## In2SeS, free-standing 2D crystal, +4.8% uniaxial strain along a shortest lattice vector
DFT (PBE) results
theoretical bandgap energy: 1.25 eV

## Sc2Mn2N3Cl3 (P-6m2)
DFT (r2SCAN) results
theoretical bandgap energy: 0.00 eV

## L12 AuCu3, -1.6% biaxial strain in the (001) plane
DFT (PBE) results
theoretical bandgap energy: 0.00 eV
observed: unstrained AuCu3 (Pm-3m): band gap 0 eV (a metal, no gap)

## TiPtPd2Si4 (Pm)
DFT (r2SCAN) results
theoretical bandgap energy: 0.00 eV

## In4PAs3 (R3m)
hybrid DFT (HSE06) results
theoretical bandgap energy: 0.58 eV

## Ga2AlP3 (P3m1)
HSE06@PBE results
theoretical bandgap energy: 2.17 eV

## MgZnO2 (P3m1)
HSE06@PBE results
theoretical bandgap energy: 3.73 eV
observed: Mg0.5Zn0.5O (alloy): band gap 4.5 eV (film, metastable solid solution)

## Nb3Mo5N8 (Cm), -0.8% uniaxial strain along [100]
DFT (PBE) results
theoretical bandgap energy: 0.00 eV